First-principles data

Task: estimate the r2SCAN+SOC result for ordered NbAs0.4P0.6 [P-6m2, no. 187].
Answer: mean density of states in a window of roughly ±0.2 eV centred on EF 0.209 states/eV per atom

Q: What does HSE06+BSE give for Ti3CO8 [P1, no. 1]?
A: The electron–hole binding energy of the lowest direct excitonic state is 1.448 eV, the lowest optically allowed excitonic transition energy is 3.725 eV and the n at 589 nm including e–h interaction is 1.866.

Task: estimate the DFT-PBEsol result for TaTi2CN2 [Cm, no. 8].
Answer: E_f -1.09 eV/atom

Q: What does DFT-HSE06 give for KMgBiCl6 [P312, no. 149]?
A: The calculated Eg^dir is 5.042 eV.

Task: estimate the DFT-HSE06 result for CdPt5As [P4/mmm, no. 123].
Answer: mean density of states in a window of roughly ±0.2 eV centred on EF 0.345 states/eV per atom

Task: estimate the DFT-PBEsol result for ordered MgS0.5Se0.5 [R-3m, no. 166] (+1% (0001) biaxial strain).
Answer: E_strain 1.711 meV per atom and average of the two in-plane principal stresses (tension taken as positive) 1.472 GPa

Q: What does PET-MAD-S 1.6 (machine-learned potential) give for GaAl4BAs6 [Cm, no. 8]?
A: The lowest q = 0 optical phonon frequency ν_opt (minus sign if imaginary) is 67.82 1/cm.

Q: What does DFT-PBEsol give for K2Rb2SeSO6 [P3m1, no. 156]?
A: The G_Hill is 8.67 GPa, the Young's modulus (Voigt–Reuss–Hill average) is 23.43 GPa, the c11 is 48.23 GPa, the c12 is 23.12 GPa, the c13 is 17.10 GPa and the c33 is 32.30 GPa.